DFT results

zinc(II) oxide in P63mc, hexagonal (-1% biaxial strain parallel to (11-20)) was studied in PET-MAD-S 1.6 (machine-learned potential) (remark: without LO-TO splitting), where its ω_max(Γ) equals 563 cm⁻¹.
La2Ge2Se in R-3m, rhombohedral (at 2 GPa) was studied in PET-OMAD-S (machine-learned potential) (remark: without LO-TO splitting), where its ω_max(Γ) equals 210 cm⁻¹.
Pb3P4 in P-43m, cubic was studied in LDA (remark: without LO-TO splitting), where its ω_max(Γ) equals 276 cm⁻¹.
Within r²SCAN+rVV10, magnesium acetylide in P42/mnm, tetragonal (remark: without LO-TO splitting) is found to have an ω_max(Γ) of 1975 cm⁻¹.
Within r2SCAN, NaCuC2 in P4/mmm, tetragonal (remark: without LO-TO splitting) is found to have an ω_max(Γ) of 2001 cm⁻¹.
Within HSE06, CdZn4Se4Te in Imm2, orthorhombic (remark: without LO-TO splitting) is found to have an ω_max(Γ) of 229 cm⁻¹.
Within PET-OMat-S (machine-learned potential), Mo2Si3C5 in R3m, rhombohedral (remark: without LO-TO splitting) is found to have an ω_max(Γ) of 821 cm⁻¹.
Within r2SCAN, Al6P5As in C222, orthorhombic (remark: without LO-TO splitting) is found to have an ω_max(Γ) of 455 cm⁻¹.
silylpotassium in P21/m, monoclinic was studied in LDA (remark: without LO-TO splitting), where its ω_max(Γ) equals 1847 cm⁻¹.
CoCuAl2 in Imm2 was studied in MACE-MPA-0 (machine-learned potential) (remark: doubtful: it relaxed to a cell whose proportions differ from the given one's by over 8%; without LO-TO splitting), where its ω_max(Γ) equals 364 cm⁻¹.
Within r2SCAN, HfZrCoNi in Amm2 (-2% biaxial strain in the (001) plane) (remark: without LO-TO splitting) is found to have an ω_max(Γ) of 237 cm⁻¹.
W2NiAl3 in R-3m, rhombohedral (uniaxial strain ∥ [0001]: -3%) was studied in HSE06 (remark: without LO-TO splitting), where its ω_max(Γ) equals 592 cm⁻¹.